Computed values

compound, symmetry, system, theory, remark, result
trigonal MgCdZn6O8, P3m1, "neutral Va_{Zn} defect (site 2 of 2), supercell size: 32 atoms", DFT-PBEsol, "doubtful: the moment doesn't fit the electron count, so bands are partly filled on this k-mesh", net magnetic moment of the simulation cell (spin only) 1.816 μB; highest spin magnetic moment among all atomic sites 0.353 μB
orthorhombic RuCu6Ni2, Immm, -, DFT (r2SCAN), -, heat of formation 0.2 eV per atom
triclinic Sc5O2, P-1, "Mo_{Sc} defect (site 3 of 3), sublattice concentration 1/20", DFT (r2SCAN), -, substitution energy E_sub 1.5 eV
Sr2In2O5, C2/m, -, DFT-PBEsol, -, bulk modulus B 122 GPa